First-principles data

| crystal | case | theory | remark | result |
|---|---|---|---|---|
| CH3CH2OH(ads) → CH3CHOH(ads) + H(ads) on Ru(0001) at a F precoverage of 11.8 nm⁻² | supercell area of 1.02 nm² | harmonic transition-state theory on rev-vdW-DF2 | this method missed its lab check on clean surfaces' barriers | base-10 logarithm of the forward reaction rate constant in s⁻¹ at 200 °C -5.4; base-10 logarithm of the forward reaction rate constant in s⁻¹ at 300 °C -2.3; base-10 logarithm of the forward reaction rate constant in s⁻¹ at 400 °C -0.1 |
| the reaction Al(N(CH3)2)F* → AlF* + N(CH3)2* on Al-terminated NiAl(100) | - | harmonic transition-state theory on r2SCAN+rVV10//rev-vdW-DF2 | the same calculation in rev-vdW-DF2 missed its lab check on barriers | base-10 logarithm of the forward reaction rate constant in s⁻¹ at 200 °C 3.0; base-10 logarithm of the forward reaction rate constant in s⁻¹ at 300 °C 4.8; base-10 logarithm of the forward reaction rate constant in s⁻¹ at 400 °C 6.1; log10 of the reverse rate constant in s⁻¹ at 300 °C, per site at unit coverages 3.6 |
| IrF6(ads) → IrF5(ads) + F(ads) on Ir(111) at an O precoverage of 7.8 nm⁻² | supercell area of 1.03 nm² | harmonic transition-state theory on RPBE//rev-vdW-DF2 | may be too fast, as any rise to the separated fragments isn't counted | base-10 logarithm of the forward reaction rate constant in s⁻¹ at 200 °C -3.2; base-10 logarithm of the forward reaction rate constant in s⁻¹ at 300 °C -0.5; base-10 logarithm of the forward reaction rate constant in s⁻¹ at 400 °C 1.4; log10 of the reactive sticking coefficient at 300 °C, neglecting site blocking by the layer -14.8 |
| elementary step Pt(cod)(ads) + O(ads) → Pt(ads) + cyclo[CH(O)CH2CH2CHCHCH2CH2CH](ads) on Pt(111) | cod: 1,5-cyclooctadiene | harmonic transition-state theory on r2SCAN+rVV10//rev-vdW-DF2 | the same calculation in rev-vdW-DF2 missed its lab check on barriers; the saddle is only one stage's, and another may be higher; DFT didn't follow the whole path | log10 of the forward rate constant in site⁻¹ s⁻¹ at 200 °C and unit coverages -15.0; log10 of the forward rate constant in site⁻¹ s⁻¹ at 300 °C and unit coverages -10.3; log10 of the forward rate constant in site⁻¹ s⁻¹ at 400 °C and unit coverages -7.1; log10 of the reverse rate constant in s⁻¹ at 300 °C, per site at unit coverages 1.9 |
| the reaction cyclo[CH(SiH)CHCHCHCH]* → (Cp)* + SiH* on Si/Ti-terminated C54-TiSi2(131) (axes a < b < c) | - | harmonic transition-state theory on RPBE//rev-vdW-DF2 | - | base-10 logarithm of the forward reaction rate constant in s⁻¹ at 200 °C 9.0; base-10 logarithm of the forward reaction rate constant in s⁻¹ at 300 °C 9.5; base-10 logarithm of the forward reaction rate constant in s⁻¹ at 400 °C 9.9; log10 of the reverse rate constant in s⁻¹ at 300 °C, per site at unit coverages 1.7 |
| cleavage of SiH2Cl2* into SiH2Cl* + Cl* on a Mo3Si(110) slab terminated by Si and pre-covered by 3.7 N(CH3)2 per nm² | supercell area of 1.35 nm² | harmonic transition-state theory on r2SCAN+rVV10//rev-vdW-DF2 | the same calculation in rev-vdW-DF2 missed its lab check on clean surfaces' barriers; the layer rearranges into a higher form than its reference, and a lower one may exist; the search may have missed a lower arrangement of the layer | base-10 logarithm of the forward reaction rate constant in s⁻¹ at 200 °C 8.6; base-10 logarithm of the forward reaction rate constant in s⁻¹ at 300 °C 9.3; base-10 logarithm of the forward reaction rate constant in s⁻¹ at 400 °C 9.8; log10 of the reverse rate constant in s⁻¹ at 300 °C, per site at unit coverages 10.3; log10 of the reactive sticking coefficient at 300 °C, neglecting site blocking by the layer 0.0 |
| reaction CoCp(CO)2* → CoCp(CO)* + CO* on Si-terminated CoSi2(111) precovered with 16.1 Si per nm² | supercell area of 1.49 nm² | harmonic transition-state theory on rev-vdW-DF2 | this method missed its lab check on clean surfaces' barriers; may be too fast, as any rise to the separated fragments isn't counted | base-10 logarithm of the forward reaction rate constant in s⁻¹ at 200 °C 4.6; base-10 logarithm of the forward reaction rate constant in s⁻¹ at 300 °C 6.2; base-10 logarithm of the forward reaction rate constant in s⁻¹ at 400 °C 7.3; reactive sticking coefficient at 300 °C (log10) -4.8 |
| reaction SiH2Cl2* → SiH2Cl* + Cl* on Ni/Si-terminated NiSi(111) precovered with 1.9 (Cp) per nm² | supercell area of 1.54 nm² | harmonic transition-state theory on optB88-vdW//rev-vdW-DF2 | the same calculation in rev-vdW-DF2 missed its lab check on clean surfaces' barriers; an adsorbed state may be short-lived; getting through the layer probably has a higher barrier; only an estimate, as no saddle converged | base-10 logarithm of the forward reaction rate constant in s⁻¹ at 200 °C 10.0; base-10 logarithm of the forward reaction rate constant in s⁻¹ at 300 °C 10.2; base-10 logarithm of the forward reaction rate constant in s⁻¹ at 400 °C 10.3 |